{"formula": "monoclinic HgPbBaO2Cl2", "sg": "Cm", "case": "in the BaPbHgO2Br2 lattice", "xc": "HLE17", "mean electron effective mass [m_e]": 1.16}
{"formula": "trigonal SiC", "sg": "P3m1", "case": "uniaxial strain ε = +2% along [1-100]", "xc": "mBJ", "mean electron effective mass [m_e]": 0.40, "lab value": "unstrained SiC (phase not stated): electron mass = 0.6 m_e (mean value)"}
{"formula": "Cs2NaScCl6 double perovskite", "sg": "Fm-3m", "case": "+1% biaxial strain in the (001) plane", "xc": "mBEEF", "remark": "doubtful: the result may have an error that comes from the set-up or the analysis", "mean electron effective mass [m_e]": 4.36}
{"formula": "tetragonal cadmium lead sulfide (CdPb4S5)", "sg": "I4/mmm", "xc": "r²SCAN", "mean electron effective mass [m_e]": 0.26}
{"formula": "tetragonal Ti2Si3C5", "sg": "I-4m2", "xc": "r²SCAN", "mean electron effective mass [m_e]": 0.45}
{"formula": "C2H6Zn", "sg": "P21/c", "xc": "DFT-LDA", "mean electron effective mass [m_e]": 1.04}
{"formula": "triclinic C16H8N2", "sg": "P-1", "case": "P = 4 GPa", "xc": "DFT-LDA", "mean electron effective mass [m_e]": 1.46}
{"formula": "rhombohedral Pb7S6Se", "sg": "R-3", "xc": "mBEEF", "remark": "doubtful", "mean electron effective mass [m_e]": 0.19}
{"formula": "NiAs-type BaO", "sg": "P63/mmc", "case": "-1% biaxial strain in the (10-10) plane", "xc": "HLE16", "remark": "doubtful", "mean electron effective mass [m_e]": 0.69, "lab value": "unstrained BaO (phase not stated): electron mass = 0.59 m_e (600 K, Hall mobility)"}
{"formula": "monoclinic C6H6S6", "sg": "P2_1/c", "case": "P = 1.5 GPa", "xc": "rVV10", "mean electron effective mass [m_e]": 1.33}
{"formula": "rhombohedral SrPbSTe", "sg": "R3m", "xc": "GGA-PBEsol", "mean electron effective mass [m_e]": 0.20}
{"formula": "tetragonal lead hafnium nitride (PbHfN2)", "sg": "P4/nmm", "xc": "GGA-PBEsol", "mean electron effective mass [m_e]": 0.19}
{"formula": "monoclinic ScHOSe", "sg": "P2_1/m", "case": "in the LuHOSe lattice", "xc": "EV93", "mean electron effective mass [m_e]": 1.30}
{"formula": "orthorhombic Cs2SeS2", "sg": "Cmc2_1", "xc": "HSE", "mean electron effective mass [m_e]": 0.63}
{"formula": "monoclinic calcium tin bromide (CaSnBr4)", "sg": "C2/m", "xc": "TASK", "mean electron effective mass [m_e]": 0.69}
{"formula": "monoclinic calcium titanium tin oxide (Ca2Ti2SnO8)", "sg": "C2/m", "case": "uniaxial strain ε = +1.5% along [001]", "xc": "GGA-PBEsol", "remark": "doubtful", "mean electron effective mass [m_e]": 2.03}
{"formula": "Y2WO6", "sg": "C2/m", "xc": "r²SCAN", "remark": "doubtful", "mean electron effective mass [m_e]": 1.41}
{"formula": "triclinic C10H4N2S2", "sg": "P-1", "xc": "r²SCAN+D3(BJ)", "remark": "doubtful", "mean electron effective mass [m_e]": 2.08}
{"formula": "Ga2AlB2P5", "sg": "R3m", "case": "-2% uniaxial strain along [0001]", "xc": "GGA-PBEsol", "mean electron effective mass [m_e]": 0.43}
{"formula": "chalcopyrite-type ZnSiP2", "case": "-1.6% equibiaxial strain in (110)", "xc": "N12", "mean electron effective mass [m_e]": 0.36, "lab value": "unstrained ZnSiP2 (I-42d): electron mass = 0.4 m_e (single crystal)"}
{"formula": "monoclinic BePbSSe", "sg": "Cm", "xc": "GGA-PBEsol", "mean electron effective mass [m_e]": 0.61}
{"formula": "trigonal SrBaSe2O8", "sg": "P-3m1", "xc": "HSE", "mean electron effective mass [m_e]": 0.50}
{"formula": "orthorhombic Ga2STe2", "sg": "Imm2", "xc": "optB88-vdW", "mean electron effective mass [m_e]": 0.16}
{"formula": "LiNbO2", "sg": "P63/mmc", "case": "-3.6% uniaxial strain along [11-20]", "xc": "TASK", "mean electron effective mass [m_e]": 1.19}